Simulation summary

DFT-r2SCAN predicts that Ge5Si3 (space group Pmm2) (-1.5% uniaxial strain along [100]) (remark: doubtful: the k-points may have missed a band edge, or a crossing of bands) has a theoretical Eg of 0.67 eV.